1. α-cristobalite SiO2(101) surface with 4.9 single silanol groups per nm², band of the umbrella of CH3 bonded to N (4 modes per cell) at the reacting site after the step O-SiMe3* + ZrCp(NMe2)3 → O-Zr(C5H5)(NMe2)2* + SiMe3(NMe2) (earlier: SiMe3(NMe2) binds at O-H and loses NMe2 as HNMe2), 1.6 nm² cell: r2SCAN+rVV10 (remark: such values missed their lab check in r2SCAN+rVV10; the product may have lower forms) intensity-weighted mean harmonic frequency 1440 cm^-1, ω_harm (D in place of H) 1078 cm^-1
2. an As dangling bond (backed by one Al, one Ga and one In) near the interface of Al2O3 on As-terminated In0.5Ga0.5As(001), 1.0 Å into the In0.5Ga0.5As from interface 2, the lower As-terminated (001) face of In0.5Ga0.5As against Al2O3, total charge 0, reaction: As-H + HCl → As-Cl + H2: r2SCAN (remark: one path at one site in one model; an end point may not be fully relaxed; more than one step, with one saddle converged; the path dips below its end; not checked against measurements) activation energy for the reverse reaction, Ea,r 0.78 eV
3. vanadium nitride (space group P-6m2), substitutional Na impurity at the vanadium site (Na_{V}): r2SCAN (remark: not checked against measurements; a structure wasn't relaxed in its final electronic state) heat of solution of sodium (references: bulk Na and bulk V) 5.21 eV
4. clean c-TaN(100) with a distorted structure, Si atom (bonded to 3 Cl, and to N of the surface) of intact adsorbed Si2Cl6, coverage 0.65 per nm²: r2SCAN ΔSCF on r2SCAN+rVV10 geometries (remark: its lab check passed, but had no case like this; the thin slab distorts; the surface is metastable, as it has a lower form; partly dissociated, with a bond stretched by over 18%; the slab is probably too thin, so it may be 0.4 eV off) EB(Si 2p3/2) (EF = 0, calibrated to one experimental line) 100.93 eV
5. TaI5* → TaI4* + I* on Al3Ta(110), Al-terminated, 3.6 CH3CH(CH2)CH3 nm⁻² precoverage, 1.4 nm² cell: optB88-vdW//rev-vdW-DF2 (remark: the same calculation in rev-vdW-DF2 missed its lab check on clean surfaces' barriers; the layer rearranges into a higher form than its reference, and a lower one may exist; any barrier to entering the layer is left out) TS energy vs. gas-phase reactant -0.82 eV
6. Os2Al3 (space group I4/mmm), free-standing 0.77 nm diameter [110] nanowire, 15 atoms per repeat, as Al9Os6, 300 K, current along the wire: PBEsol on rescaled r2SCAN geometries (remark: not checked against measurements) ballistic conductance for a Fermi level shift of -0.2 eV 5.56 G₀, ballistic conductance for a Fermi level shift of -0.1 eV 6.04 G₀, ballistic conductance for a Fermi level shift of +0.1 eV 4.39 G₀, ballistic conductance for a Fermi level shift of +0.2 eV 2.81 G₀
7. wurtzite zinc oxide, interstitial Pt atom (Pt_{i}): DD-RSH-CAM minimum Pt–O interatomic distance in charge state +1 1.90 Å, minimum Pt–O interatomic distance in charge state 0 1.99 Å
8. bare Ru(0001), ordered monolayer of the phosphonic acid C6H6F9O3P (R-PO(OH)2 → RPO3H* + ½ H2, R = 1H,1H,2H,2H-perfluorohexyl), 3.17 molecules per nm², 2 per cell: optB88-vdW on rev-vdW-DF2 geometries (remark: not checked against measurements; noisy by about 0.05 eV) Φ_bare 5.32 eV
9. gas-phase dissociative electron attachment e⁻ + MnCp(C2Me2)(CO) → Mn(C2Me2)(CO)⁻ + Cp, C2Me2: 2-butyne: PBE0-D3(BJ)//ωB97X-D3(BJ) (remark: not checked against measurements; a ground state's spin is unsure) Eth (thermochemical, 0 K) 2.12 eV
10. step Mo(C6H6)(CO)3* + O* → Mo(C6H6)(CO)2* + CO2* on Mo(110) with a preadsorbed O coverage of 9.1 nm⁻², 1.75 nm² cell: r2SCAN+rVV10//rev-vdW-DF2 (remark: the same calculation in rev-vdW-DF2 missed its lab check on clean surfaces' barriers; the barrier may be far too high, as the path may not begin at the reactant's lowest pose) barrier height from the separately adsorbed reactants 4.78 eV
11. amorphous Al2O3/amorphous InGaZnO4 heterostructure, Al atom (bonded to 3 O at 1.68 to 1.74 Å and 1 S at 2.21 Å; bonded to the added S; 2.2 Å into the amorphous Al2O3 from the interface) at an O vacancy with added S (charge 0; 0.3 Å into the amorphous Al2O3 from the interface) in a stack: PBEsol ΔSCF on HSE06 geometries (remark: atoms' shifts narrowly missed their lab check; one small model of the interface; includes a wider rearrangement of the stack; the frozen core made Al's shifts 12% off in test molecules) EB − ⟨EB⟩ for Al 2p (average taken inside the amorphous Al2O3 without the defect) -0.25 eV, ΔE_init(Al 2p) relative to the mean binding energy inside defect-free a-Al2O3 0.00 eV, total minus initial-state Al 2p BE shift, both measured from the mean line inside the amorphous Al2O3 with the defect absent -0.25 eV
12. gaseous Cr(CO)4(NH3), name: amminetetracarbonylchromium: binary-encounter-Bethe (BEB) theory on Hartree-Fock orbitals with an ωB97M-V threshold (remark: not checked against measurements; its ionization threshold is unsure) total electron-impact ionization cross section at the peak 17.3 Å², position of the maximum in the electron ionisation cross-section 95 eV
13. bixbyite In2O3 (space group Ia-3), As on O's site, charge +2, spin 1/2, about C1 symmetry, nucleus: In with 5 O at 2.08 to 2.22 Å and 1 As at 2.70 Å, 2.7 Å from the atom with the most spin: r2SCAN on HSE06 geometries (remark: this charge is never the stable one) quadrupolar coupling constant CQ of ¹¹⁵In 133 MHz, net unpaired spin inside the atomic Voronoi polyhedron 0.027 electrons
14. the reaction H2O* + O* → 2 OH* on Si/Ti-terminated Ti5Si3(0001): harmonic transition-state theory on rev-vdW-DF2 (remark: this method missed its lab check on barriers; the program warned about an electronic state; an adsorbed atom has sunk below the surface; the barrier may be too low, as DFT didn't follow the whole path) log10 of the forward rate constant in site⁻¹ s⁻¹ at 200 °C and unit coverages 3.5, log10 of the forward rate constant in site⁻¹ s⁻¹ at 300 °C and unit coverages 5.0, log10 of the forward rate constant in site⁻¹ s⁻¹ at 400 °C and unit coverages 6.0
15. single Ga atom on suspended single-layer 1H-WS2 with one V_S in the top face, where it lands from above: r2SCAN+rVV10 d_min(Ga–S) 3.15 Å
16. ordered In0.5Al0.5P (space group P-4m2), substitutional O impurity at the P site (O_{P}): G0W0@r2SCAN + r2SCAN relaxation energies (remark: not converged with the cell's size; not checked against measurements) transition level (+1/-1) above Ev 1.13 eV
17. gaseous TaO(OH)(OtBu)2, name: bis(tert-butoxo)(hydroxo)oxotantalum: binary-encounter-Bethe (BEB) theory on Hartree-Fock orbitals with an ωB97M-V threshold (remark: not checked against measurements) total electron impact ionisation cross-section at 12 eV 0.191 Å², total electron impact ionisation cross-section at 15 eV 1.78 Å², total electron impact ionisation cross-section at 20 eV 7.77 Å², total electron impact ionisation cross-section at 30 eV 17.5 Å², total electron impact ionisation cross-section at 50 eV 26.6 Å², total electron impact ionisation cross-section at 70 eV 29.2 Å²
18. 4H polytype SiC(11-20), adsorbed O coverage 22.4 nm⁻² on the initially clean surface, removal of one surface atom as CO2(g), 1.07 nm² cell: RPBE//r2SCAN+rVV10 (remark: not checked against measurements; a lower structure may exist; a rebuilt layer, which a real surface needn't reach; an upper bound) removal energy at the easiest site found, with any ligands taken from the surface 0.11 eV
19. Si0.5Ge0.5(100)-(2×1), with one Cl on each dimer atom, surface Cl atom (bonded to Ge, and to Zn of the adsorbate; 0.1 Å above the adsorbate-free surface's top heavy atom) beside reacted ZnEt2 (split into C2H5ClZn (with Cl from the slab, on Cl) and C2H5 (on Ge)), coverage 0.82 per nm²: r2SCAN on r2SCAN+rVV10 geometries (remark: one random arrangement of the alloy; other products may be lower) Cl Bader charge (ground state) -0.55 e, atoms-in-molecules (AIM) charge on Cl with the core vacancy present and its charge counted 0.04 e
20. reaction Al(N(CH3)2)3* + ZrCpCl3* → Al(N(CH3)2)3Cl* + ZrCpCl2* on Al-terminated D023-ZrAl3(110): r2SCAN+rVV10//rev-vdW-DF2 (remark: this method puts whole depositions too far uphill) energy change of the surface reaction, each species adsorbed on its own -0.13 eV
21. non-crystalline In–Ga–Zn oxide with [In]:[Ga]:[Zn] = 1:3:6, In atom (bonded to 5 O; 3.26 Å from the defect) at an O vacancy (charge +2; the missing O was bonded to 2 Ga and 1 Zn; nearest metals Ga at 1.8 Å, Zn at 1.9 Å, Ga at 2.7 Å, In at 3.1 Å and Zn at 3.1 Å): r2SCAN (remark: not checked against measurements; a learned potential made the glass; without the cell's charged background, about 0.2 eV higher per unit of positive charge; with the core hole its sign may differ) ΔEB(In 1s, initial state) with respect to the pristine-film In average -0.43 eV, initial-state In 1s core-level shift (CLS) from the same atom's binding energy in the pristine structure 0.01 eV
22. Si vacancy with added H near the interface of amorphous SiO2 on amorphous InGaZnO4, 1.8 Å into the amorphous SiO2 from interface 1: TASK (remark: one site in one model; includes a wider rearrangement of the stack; the same calculation in HSE06 missed its lab check) +1/-1 trap level above the valence band edge of amorphous InGaZnO4 1.85 eV
23. monolayer NbOBr2 (NbOI2 type), at +2% strain along the metal-oxygen chain axis with the other axis held, relaxed from a polar start: r2SCAN+rVV10 (remark: not checked against measurements) lattice constant along the metal-oxygen chain axis 3.947 Å, periodicity along the halogen-bridged axis 6.999 Å, thickness between the outermost atomic planes 4.19 Å, metal dimerisation, long minus short metal-metal distance across the halogen bridges 0.994 Å, in-plane polarization P_2D 188 pC/m, effective charge per metal atom averaged over the polar displacement 9.1 e
24. non-crystalline In–Ga–Zn oxide with [In]:[Ga]:[Zn] = 2:3:1, O atom (bonded to 3 In; 3.91 Å from the defect) at an O vacancy with one H 2.9 Å away (charge -1; as H on metal; the missing O was bonded to 2 In and 2 Ga; the metals nearest to the vacant site are Zn at 0.9 Å, In at 2.2 Å, In at 2.4 Å, Ga at 2.6 Å and Zn at 3.4 Å): HSE06 on r2SCAN geometries (remark: such values missed their lab check; a learned potential made the glass; metals trap two of the electrons, and in HSE06 such forms are almost never as stable as charge +1) NQCC C_Q for ¹⁷O 4.80 MHz
25. indium phosphide (space group F-43m), Al on In's site at the In core of the 30° Shockley partial, Burgers vector 1/6⟨112⟩, line along ⟨110⟩, glide plane (111), core structure: glide set, with its core atoms paired along the line, one defect per 16.7 Å of line: r2SCAN (remark: this method missed its lab check in Si) Eb to the dislocation (Eb > 0 attractive), EF − E_VBM = 0.56 eV 0.16 eV, Eb to the dislocation (Eb > 0 attractive), EF − E_VBM = 1.01 eV 0.13 eV
26. interstitial Nb inside the layer in free-standing monolayer 2H-WS2: dielectric-dependent range-separated hybrid r2SCAN lowest-energy charge state for a mid-gap Fermi level 0.00 e, largest stable q (signed) 1 e, lower end of the range of stable charges -1 e
27. amorphous InGaZnO4 quenched at 3 K/ps, In atom (with a share of the trapped electrons; neighbours O at 2.18, 2.21 and 2.24 Å; nearest metal Ga at 2.66 Å; 1.88 Å from the defect) at an O vacancy holding one H (charge -1; as H on metal; the missing O was bonded to 1 In, 1 Ga and 1 Zn; nearest metals Ga at 1.6 Å, In at 1.9 Å, Zn at 1.9 Å, Ga at 3.2 Å and In at 3.5 Å): r2SCAN (remark: a learned potential made the glass; metals trap two of the electrons, and in HSE06 such forms are almost never as stable as charge +1; includes a lasting rearrangement of the glass) s-electron gain inside the atomic sphere vs. the same atom with no defect 0.18
28. AlH(CH3)Cl + HCl → AlHCl2 + CH4 protolysis transition state in the gas phase, singlet path: ωB97X-D3(BJ) magnitude of the imaginary wavenumber 786 cm^-1, Hirshfeld charge of the first reactant fragment -0.07 e
29. monoclinic ZrO2 (space group P21/c), Ba on Zr's site, charge -1, spin 1/2, about C1 symmetry, nucleus: Zr with 7 O at 2.02 to 2.35 Å, 2.14 Å from the atom with the most spin: DD-PBE0 on HSE06 geometries (remark: this charge is never the stable one; the isotropic part is numerically unsure by about 3 MHz; the isotropic part lacks core polarization) ⁹¹Zr Fermi contact term A_iso 0.46 MHz
30. amorphous hydrogenated silicon with 10 at.% hydrogen content (simulated as H12Si108), reaction Si-H + CH3OH → Si-OCH3 + H2 of one molecule with one Si-H bond, at one 1.49 Å bond picked for a low product, with the attacked Si bonded to 1 H and 3 Si, and the leaving H to 1 Si: rev-vdW-DF2 on r2SCAN+rVV10 geometries (remark: barely checked against measurements; a learned potential made the glass; probably about 0.2 eV too low, to judge by coupled cluster on molecules) ΔE‡ relative to the molecule's lowest minimum beside the bond 1.26 eV
31. silicon dangling bond back-bonded to three silicon atoms near the interface of SiO2 with Si(001) (model #3), 0.8 Å into the Si from interface 2, total charge 0, reaction: Si• + H2O → Si-OH + H: r2SCAN + harmonic transition-state theory (remark: one path at one site in one model; the bonds that change differ from those named; the released atom ends up bonded, not free; an end point may not be fully relaxed; the path dips below its end; the products have a lower arrangement; only H's modes are counted; no tunnelling; not checked against measurements) H/D KIE for the reverse step at 125 °C 2.1, H/D KIE for the reverse step at 400 °C 1.7
32. sinoite (disilicon dinitride oxide), Al–C defect pair (Al_{Si}–C_{N}), charge 0, C1 symmetry: HSE06 at r2SCAN's lattice average distance between the defect C atom and 2 neighboring Si atoms 1.832 Å